Simulation summary

TaMoCo (space group I4mm, tetragonal) by DFT (r2SCAN) (remark: doubtful) → volume 15.1 Å^3/atom